According to PBEsol, the band of the Ge-H stretch of GeH bonded to three Si (one mode per cell) at the reacting site before the step H* + H* → H2(g) (at two bonded surface atoms (Si-H and Ge-H)) on hydrogen-covered silicon (110) (1.3 nm² cell) has a harmonic wavenumber of 2005 cm-1. According to PBEsol at r²SCAN's lattice, a Ti_Si-C_i pair in 4H-silicon carbide (4H polytype, charge 0, Cs symmetry, local vibrational mode: the highest of 3, mainly a stretch of C-C) has a harmonic wavenumber of 1511 cm-1. At the r²SCAN+rVV10 level, the band of the antisymmetric deformation of CH3 bonded to N (the lower in wavenumber of 2 such; 2 modes per cell) at the reacting site after the step SiMe3(NMe2) → SiMe3* + NMe2* on bare monoclinic HfO2 (-111) slab (1.3 nm² cell) (remark: such values missed their lab check in r2SCAN+rVV10; the product may have lower forms) shows a harmonic wavenumber (intensity-weighted mean) of 1465 cm-1 and a harmonic wavenumber with D in place of H of 1058 cm-1. According to PBEsol at r²SCAN's lattice, an O_i-O_i pair in α-alumina (R-3c, #167) (charge 0, C2 symmetry, local vibrational mode: the 2nd highest of 4 found about its light atoms, shared by the defect's O and O) (remark: its lab check passed, but had no case like this; the structure may be metastable in r2SCAN) has a harmonic wavenumber of 1224 cm-1.